Computed values

crystal, case, theory, remark, quadrupole coupling C_Q of ⁶⁷Zn [MHz], field-gradient asymmetry η
"a-InGaZnO4 (low density, 5.53 g/cc)", "Zn atom (neighbours O at 1.93, 1.96, 1.97 and 2.09 Å; nearest metal In at 3.00 Å; 2.29 Å from the defect) at interstitial H (charge +1; as a hydroxyl; nearest metals Zn at 2.3 Å, Ga at 2.4 Å, Zn at 2.8 Å, Zn at 2.9 Å and Zn at 3.1 Å)", LAK on r2SCAN geometries, such values missed their lab check; a learned potential made the glass, 25.6, 0.73